DFT (r2SCAN) run on single W adatom on C11b WSi2(110) with mixed Si/W termination, ideal cut (remark: not checked against measurements; its lowest form is W on Si's site plus Si adatom; uses lower magnetic states in which it wasn't relaxed; this ideal face wouldn't be stable in equilibrium) finished: Vineyard attempt frequency (across [-110]) = 3.2 THz, magnitude of the saddle's imaginary frequency (across [-110]) = 1.7 THz